Computed values

compound & system & functional & harmonic average of the effective mass of holes over crystal directions [m0] & strain energy [meV per atom] & mean in-plane stress (negative in compression) [GPa] \\
\hline
rock-salt sodium iodide & biaxially strained by -1% in the (111) plane & TPSS & 0.798 & 0.868 & -0.301 \\